Calculated properties

Q: What does PBEsol give for Al$_3$InN$_4$ (aluminum indium nitride) (space group P-43m, cubic)?
A: The Hill shear modulus is 96.26 GPa, the Hill Young's modulus E$_H$ is 245.7 GPa, the highest Γ-point phonon frequency of the simulation cell is 674.4 cm⁻¹, the mixing enthalpy with respect to F-43m AlN and F-43m InN is 48.87 meV atom⁻¹, the Poisson's ratio from the Hill-averaged bulk and shear moduli is 0.276 and the Vickers hardness (empirical model) is 14.54 GPa.

Task: estimate the PET-OMat-S (machine-learned potential) result for Zr4Pt3NiGe4 (space group R3m).
Answer: Hill shear modulus 61.87 GPa, Hill Young's modulus E$_H$ 162.1 GPa, C$_{11}$ 227.3 GPa, C$_{12}$ 103.5 GPa, C$_{13}$ 94.15 GPa and C$_{33}$ 239.1 GPa

Q: What does r2SCAN give for cristobalite-like boron orthophosphate (at 12 GPa)?
A: The Hill shear modulus is 78.57 GPa, the Hill Young's modulus E$_H$ is 190.7 GPa, the C$_{11}$ is 202.3 GPa, the C$_{12}$ is -1.83 GPa and the C$_{13}$ is 111.7 GPa.

Q: What does PBEsol give for Rb2KTlCl4 (space group P2/m)?
A: The Hill shear modulus is 8.61 GPa, the Hill Young's modulus E$_H$ is 22.37 GPa, the Poisson's ratio from the Hill-averaged bulk and shear moduli is 0.300, the longitudinal wave velocity of the polycrystalline aggregate is 2.933 km s⁻¹ and the transverse acoustic velocity v$_T$ in polycrystalline form is 1.569 km s⁻¹.

Task: estimate the PET-OMAD-S+D3(BJ) (machine-learned potential) result for BaSeWO$_6$ (space group P3, trigonal).
Answer: Hill shear modulus 21.87 GPa, Hill Young's modulus E$_H$ 57.28 GPa, C$_{11}$ 107.3 GPa, C$_{12}$ 62.97 GPa, C$_{13}$ 36.11 GPa and C$_{33}$ 42.29 GPa

Q: What does PET-MAD-S 1.6 (machine-learned potential) give for NaLiZnGeSe$_4$ (space group Pc, monoclinic)?
A: The Hill shear modulus is 11.66 GPa, the Hill Young's modulus E$_H$ is 31.35 GPa, the highest Γ-point phonon frequency of the simulation cell is 338.2 cm⁻¹, the Poisson's ratio from the Hill-averaged bulk and shear moduli is 0.345, the longitudinal wave velocity of the polycrystalline aggregate is 3.537 km s⁻¹ and the transverse acoustic velocity v$_T$ in polycrystalline form is 1.722 km s⁻¹.

Q: What does PET-OMat-S (machine-learned potential) give for NbRuCo2 (space group P4/mmm)?
A: The Hill shear modulus is 114.4 GPa, the Hill Young's modulus E$_H$ is 293.4 GPa, the C$_{11}$ is 324.1 GPa, the C$_{12}$ is 202.1 GPa, the C$_{13}$ is 160.2 GPa and the C$_{33}$ is 327.2 GPa.

Task: estimate the PET-OMAD-S (machine-learned potential) result for intermetallic SrIrCuZn (space group R3m, rhombohedral).
Answer: Hill shear modulus 29.67 GPa, Hill Young's modulus E$_H$ 77.90 GPa, C$_{11}$ 168.8 GPa, C$_{12}$ 83.72 GPa, C$_{13}$ 18.60 GPa and C$_{33}$ 96.26 GPa

Q: What does PET-MAD-S 1.6 (machine-learned potential) give for Na$_2$InAsIBr$_5$ (space group P1, triclinic)?
A: The Hill shear modulus is 6.46 GPa, the Hill Young's modulus E$_H$ is 17.14 GPa, the Poisson's ratio from the Hill-averaged bulk and shear moduli is 0.328, the longitudinal wave velocity of the polycrystalline aggregate is 2.553 km s⁻¹, the transverse acoustic velocity v$_T$ in polycrystalline form is 1.293 km s⁻¹ and the elastic-constant Debye temperature T$_D$ is 134.8 K.

Q: What does SevenNet-l3i5 (machine-learned potential) give for CaCo$_2$SiGe (space group I4mm, tetragonal)?
A: The Hill shear modulus is 46.92 GPa, the Hill Young's modulus E$_H$ is 121.8 GPa, the C$_{11}$ is 166.5 GPa, the C$_{12}$ is 64.20 GPa, the C$_{13}$ is 77.50 GPa and the C$_{33}$ is 134.9 GPa.

Task: estimate the SevenNet-l3i5 (machine-learned potential) result for Sr4OSe3 (space group R-3m).
Answer: Hill shear modulus 19.87 GPa, Hill Young's modulus E$_H$ 52.20 GPa, C$_{11}$ 65.61 GPa, C$_{12}$ 42.45 GPa, C$_{13}$ 32.12 GPa and C$_{33}$ 75.25 GPa

Task: estimate the PET-OMat-S (machine-learned potential) result for intermetallic W$_2$Pt$_3$ (space group I4/mmm, tetragonal).
Answer: Hill shear modulus 107.7 GPa, Hill Young's modulus E$_H$ 283.6 GPa, C$_{11}$ 465.8 GPa, C$_{12}$ 103.7 GPa, C$_{13}$ 198.8 GPa and C$_{33}$ 383.1 GPa

Task: estimate the PET-OMat-S (machine-learned potential) result for YWB$_4$ (yttrium tungsten boride) (space group P6/mmm, hexagonal).
Answer: Hill shear modulus 187.2 GPa, Hill Young's modulus E$_H$ 445.6 GPa, C$_{11}$ 509.9 GPa, C$_{12}$ 69.08 GPa, C$_{13}$ 162.5 GPa and C$_{33}$ 354.2 GPa

Q: What does SevenNet-l3i5 (machine-learned potential) give for CsRbTeF$_6$ (space group P3, trigonal)?
A: The Hill shear modulus is 7.71 GPa, the Hill Young's modulus E$_H$ is 20.36 GPa, the C$_{11}$ is 30.93 GPa, the C$_{12}$ is 17.34 GPa, the C$_{13}$ is 12.75 GPa and the C$_{33}$ is 25.35 GPa.

Q: What does PET-OMat-S+D3(BJ) (machine-learned potential) give for SiBiTe$_3$ (space group R-3, rhombohedral)?
A: The Hill shear modulus is 13.64 GPa, the Hill Young's modulus E$_H$ is 34.72 GPa, the C$_{11}$ is 59.38 GPa, the C$_{12}$ is 18.69 GPa, the C$_{13}$ is 16.67 GPa and the C$_{33}$ is 25.95 GPa.

Task: estimate the rigid-ion Morse (force field) result for dibarium stannate (space group Fddd, orthorhombic).
Answer: Hill shear modulus 10.83 GPa, Hill Young's modulus E$_H$ 30.16 GPa, Poisson's ratio from the Hill-averaged bulk and shear moduli 0.392, longitudinal wave velocity of the polycrystalline aggregate 3.428 km s⁻¹, transverse acoustic velocity v$_T$ in polycrystalline form 1.442 km s⁻¹ and elastic-constant Debye temperature T$_D$ 176.5 K

Q: What does PBEsol give for TlAlPAs (space group P3m1, trigonal)?
A: The Hill shear modulus is 29.54 GPa, the Hill Young's modulus E$_H$ is 76.57 GPa, the C$_{11}$ is 104.7 GPa, the C$_{12}$ is 46.40 GPa, the C$_{13}$ is 33.47 GPa and the C$_{33}$ is 127.7 GPa.

Task: estimate the MACE-MPA-0 (machine-learned potential) result for TaNb2Mo3 (space group Cmmm).
Answer: Hill shear modulus 74.14 GPa, Hill Young's modulus E$_H$ 203.2 GPa, Poisson's ratio from the Hill-averaged bulk and shear moduli 0.370, longitudinal wave velocity of the polycrystalline aggregate 5.797 km s⁻¹, transverse acoustic velocity v$_T$ in polycrystalline form 2.633 km s⁻¹ and elastic-constant Debye temperature T$_D$ 344.1 K

Task: estimate the SOGGA result for HgPbSn$_2$S$_3$Se (space group Pm, monoclinic).
Answer: Hill shear modulus 17.05 GPa, Hill Young's modulus E$_H$ 44.77 GPa, Poisson's ratio from the Hill-averaged bulk and shear moduli 0.313, longitudinal wave velocity of the polycrystalline aggregate 2.959 km s⁻¹, transverse acoustic velocity v$_T$ in polycrystalline form 1.544 km s⁻¹ and elastic-constant Debye temperature T$_D$ 178.8 K

Q: What does PET-OMAD-S (machine-learned potential) give for GeSi$_5$ (space group P3m1, trigonal)?
A: The Hill shear modulus is 48.70 GPa, the Hill Young's modulus E$_H$ is 122.5 GPa, the C$_{11}$ is 157.0 GPa, the C$_{12}$ is 52.41 GPa, the C$_{13}$ is 43.37 GPa and the C$_{33}$ is 165.3 GPa.

Task: estimate the PET-OMat-S (machine-learned potential) result for ScZrRuIr (space group F-43m).
Answer: Hill shear modulus 76.05 GPa, Hill Young's modulus E$_H$ 198.4 GPa, C$_{11}$ 281.6 GPa, C$_{12}$ 113.1 GPa, C$_{44}$ 71.01 GPa and Poisson's ratio from the Hill-averaged bulk and shear moduli 0.305

Q: What does EAM (force field) give for intermetallic Ag$_2$Pd$_2$Ni (space group P2/m, monoclinic)?
A: The Hill shear modulus is 40.76 GPa, the Hill Young's modulus E$_H$ is 112.0 GPa, the highest Γ-point phonon frequency of the simulation cell is 228.3 cm⁻¹, the mixing enthalpy with respect to R-3m Pd$_4$Ni and R-3m Ag$_4$Ni is 54.12 meV atom⁻¹, the Poisson's ratio from the Hill-averaged bulk and shear moduli is 0.374 and the longitudinal wave velocity of the polycrystalline aggregate is 4.330 km s⁻¹.

Task: estimate the PET-OMat-S (machine-learned potential) result for In$_2$AlAs$_2$Bi (space group Cm, monoclinic).
Answer: Hill shear modulus 21.56 GPa, Hill Young's modulus E$_H$ 55.78 GPa, Poisson's ratio from the Hill-averaged bulk and shear moduli 0.294, longitudinal wave velocity of the polycrystalline aggregate 3.632 km s⁻¹, transverse acoustic velocity v$_T$ in polycrystalline form 1.963 km s⁻¹ and elastic-constant Debye temperature T$_D$ 208.9 K

Q: What does rev-vdW-DF2 give for AgHg$_2$InSe$_4$ (silver mercury indium selenide) (space group I-42m, tetragonal)?
A: The Hill shear modulus is 11.28 GPa, the Hill Young's modulus E$_H$ is 31.29 GPa, the C$_{11}$ is 54.51 GPa, the C$_{12}$ is 42.30 GPa, the C$_{13}$ is 41.77 GPa and the C$_{33}$ is 53.54 GPa.